Computed values

formula	system	functional	remark	dopant segregation energy (mid-film reference, negative when segregation is favored) [eV per La]
T-phase (P42/nmc) HfO2 (101) film with 6 layers of metal ions and vacuum on both sides	indexed on a 3.6 × 3.6 × 5.2 Å cell, bare, doped with 1 La for Hf and 1 interstitial H per 45 Å² cell, dopants in the outermost cation layer	r2SCAN on r2SCAN+rVV10 geometries	the same calculation in r2SCAN+rVV10 missed its lab check; the doped film is only metastable; the doped film is only metastable with the dopants in the middle	-3.038
isolated slab with 6 metal-atom layers built from bulk ferroelectric Pca21 Hf0.5Zr0.5O2 in the (001) orientation	polar axis c, Hf and Zr in alternate planes, 1×2 cell, with 2 × (OH⁻ added on the positive face and H⁺ added on the negative face), doped with 2 La for Hf and 1 O vacancy per 53 Å² cell, dopants in the outermost cation layer at the polarization's negative face	PBEsol on r2SCAN+rVV10 geometries	the same calculation in r2SCAN+rVV10 missed its lab check; the doped film is only metastable with the dopants in the middle	-0.998